compound	case	functional	remark	d_min(In–As) [angstrom]	longest In–As bond [angstrom]	d(In–O_ads) [angstrom]
bare In0.5Ga0.5As(110)	surface In atom (bonded to 3 As, and to O of the adsorbate; 0.5 Å below the adsorbate-free surface's top heavy atom) beside intact adsorbed O2, coverage 0.69 per nm²	r²SCAN+rVV10	the alloy is an ordered stand-in; a bond of the surface opens	2.61	2.68	2.39